First-principles data

DFT (r2SCAN) run on Hf2ZrNbO8 [Pmm2], +2% uniaxial strain along [100] (remark: doubtful) finished: DOS near E_F (about ±0.4 eV) = 0.254 states/eV per atom
DFT (PBE) run on Pb8LaCa3 [P-4m2, no. 115] finished: DOS near E_F (about ±0.4 eV) = 0.644 states/eV per atom